monoclinic strontium lanthanum tantalum oxide Sr₂LaTaO₆ (space group P2₁/c, no. 14) was studied in DFT (r2SCAN), where its modulus of rigidity equals 59 GPa and its Young's modulus (Y) equals 155 GPa.